First-principles data

ωB97M-V//ωB97X-D3(BJ) gives the gas-phase dissociative electron attachment e⁻ + ZnMe(NMe2) → Zn(NMe2)⁻ + CH3 (remark: not checked against measurements) an Eth (thermochemical, 0 K) of 1.85 eV.